{"formula": "RhCu", "sg": "P4mm", "xc": "PBEsol", "stiffness matrix element C33 [GPa]": 238.4, "stiffness matrix element C44 [GPa]": 128.2, "Drude plasma energy ħω_p averaged over directions [eV]": 4.965, "ħω_p,ab [eV]": 5.261, "intraband plasma energy for polarisation parallel to the c axis [eV]": 4.313, "product of resistivity and electron mean free path, averaged over directions [10⁻¹⁶ Ω m²]": 7.626}
{"formula": "tetragonal ordered W0.5Mo0.5Si1.75Ge0.25", "sg": "I4mm", "xc": "r2SCAN", "remark": "without LO-TO splitting", "highest phonon wavenumber at q = 0 (without LO–TO splitting) [cm^-1]": 438}
{"formula": "orthorhombic Ba2Zn3S5", "sg": "Cmmm", "xc": "OFR2", "N(E) within ~0.2 eV of E_F [states/eV per atom]": 0.154}
{"formula": "tetragonal SrMgAgSn2", "sg": "I-4m2", "case": "+3% strain along the [001] axis, no transverse cell relaxation", "xc": "PBEsol", "frequency of the lowest Γ-point optical mode (negative values denote imaginary frequencies) [cm^-1]": 43.00}
{"formula": "Sr2Ag6Al3Ga", "sg": "P-6m2", "xc": "PBEsol", "ΔH_f [eV/atom]": -0.27}
{"formula": "VIr", "sg": "Pm-3m", "xc": "HISS", "magnetic moment [μB/atom]": 1.00}
{"formula": "orthorhombic Hf2Nb2CN3", "sg": "Cmmm", "xc": "HSE06", "N(E) within ~0.2 eV of E_F [states/eV per atom]": 0.283}
{"formula": "tetragonal HfNbCu", "sg": "P4/nmm", "xc": "SCAN", "ΔH_f [eV/atom]": -0.13}
{"formula": "tetragonal ordered Ba0.5Ca0.5Sr2InO", "sg": "I4/mmm", "case": "sheared by +3.38% between the [001] and [100] axes", "xc": "vdW-DF3-opt1", "theoretical E_gap [eV]": 0.00}
{"formula": "cubic ordered FrBa0.5Sr0.5F3", "sg": "Fm-3m", "case": "under biaxial strain of +1% in the (111) plane", "xc": "HISS", "remark": "without LO-TO splitting", "highest phonon wavenumber at q = 0 (without LO–TO splitting) [cm^-1]": 422}
{"formula": "infinite-layer CaCuO2", "xc": "HSE06", "frequency of the lowest Γ-point optical mode (negative values denote imaginary frequencies) [cm^-1]": 162.5}
{"formula": "orthorhombic Ir5Si", "sg": "Cmmm", "case": "keeping the Co5Si lattice", "xc": "r2SCAN", "frequency of the lowest Γ-point optical mode (negative values denote imaginary frequencies) [cm^-1]": 169.4}
{"formula": "tetragonal ordered Cd0.6Hg0.4Te", "sg": "I-4m2", "xc": "Stillinger-Weber (force field)", "atomic volume [Å³ per atom]": 33.9}
{"formula": "trigonal Al2NP", "sg": "P3m1", "case": "under biaxial strain of -0.8% in the (11-20) plane", "xc": "PBEsol", "frequency of the lowest Γ-point optical mode (negative values denote imaginary frequencies) [cm^-1]": 143.7}
{"formula": "orthorhombic GeClBr", "sg": "Pnma", "xc": "mTASK", "theoretical direct band gap [eV]": 4.099}
{"formula": "BaCaTe2", "sg": "R-3m", "xc": "r2SCAN", "atomic volume [Å³ per atom]": 38.0}
{"formula": "rhombohedral KZnSH", "sg": "R-3m", "xc": "r2SCAN", "crystal density [g/cm³]": 2.921, "average nearest-neighbour interatomic distance [Å]": 2.125, "a [Å]": 3.906, "c [Å]": 35.51, "average distance from the K site to its 6 nearest neighbors [Å]": 2.874}
{"formula": "tetragonal Zn2Cu", "sg": "P4/nmm", "case": "under biaxial strain of -1.2% in the (001) plane", "xc": "PBEsol", "atomic volume [Å³ per atom]": 13.0}
{"formula": "NaICl2", "sg": "R-3m", "xc": "HSE06", "theoretical E_gap [eV]": 3.45}
{"formula": "monoclinic ordered LaP0.25As0.25Sb0.5", "sg": "P2/m", "xc": "HISS+SOC", "N(E) within ~0.2 eV of E_F [states/eV per atom]": 0.050}
{"formula": "tetragonal ordered Ba0.5Sr0.5SnN2", "sg": "I-4", "case": "+0.5% strain applied along the [110] axis", "xc": "r²SCAN+rVV10", "total energy per atom referenced to zero strain [meV per atom]": 0.052, "longitudinal stress in uniaxial tension (+) or compression (−) [GPa]": 0.190}
{"formula": "orthorhombic Al2ZrO5", "sg": "Cmcm", "xc": "r2SCAN", "longest O bond length in the first coordination shell [Å]": 2.244}
{"formula": "NiAs-type magnesium selenide", "sg": "P63/mmc", "case": "under biaxial strain of -0.75% in the (0001) plane", "xc": "r2SCAN", "a [Å]": 3.812, "c [Å]": 6.422, "crystal density [g/cm³]": 4.244, "average nearest-neighbour interatomic distance [Å]": 2.724, "min. Mg–1NN distance [Å]": 2.724, "longest Mg bond length in the first coordination shell [Å]": 2.724, "experiment": "unstrained MgSe (rock salt, Fm-3m): density = 4.21 g/cm³"}
{"formula": "tetragonal Ti4WCu3", "sg": "P4/mmm", "xc": "PBEsol+DMFT", "max. long-lived d moment (PM state) [Bohr magnetons]": 0.586, "maximum instantaneous local moment of a d shell [Bohr magnetons]": 1.740, "quasi-particle mass in units of the bare band mass": 1.412}